Computed values

LiNbO3-type TaLiO₃, Au at the Li position by DFT-r2SCAN => Bader charge of the Au atom (defect charge +4) 1.70 e, Bader charge of the Au atom (defect charge +3) 1.44 e, Bader charge of the Au atom (defect charge 0) 0.53 e